First-principles data

AgInSSe (Cc, monoclinic) was studied in TASK, where its hole mass (harmonic mean over directions) equals 0.430 m_e. Within DFT (PBEsol), InAl2Ga3N6 (P1) is found to have a static permittivity of 10.3.